Simulation summary

Q: What does r2SCAN meta-GGA give for Rh2Co (C2/m, #12)?
A: The ⟨d⟩ from the Rh site to its 12 NNs is 2.653 Å.

Task: estimate the r2SCAN meta-GGA result for RhCu2Al4 (C2/m, #12).
Answer: ⟨d⟩ from the Rh site to its 12 NNs 2.702 Å

Task: estimate the r2SCAN meta-GGA result for Rh3Ni3Cu (Cm).
Answer: ⟨d⟩ from the Rh site to its 12 NNs 2.598 Å

Task: estimate the r2SCAN meta-GGA result for TiRh2Al5 (P2/m, #10).
Answer: ⟨d⟩ from the Rh site to its 12 NNs 2.747 Å

Task: estimate the GGA-PBEsol result for Co2Ag2Rh3 (Cm, #8).
Answer: ⟨d⟩ from the Rh site to its 12 NNs 2.702 Å

Q: What does GGA-PBEsol give for Rh3Co4Ag (Cm, #8)?
A: The ⟨d⟩ from the Rh site to its 12 NNs is 2.652 Å.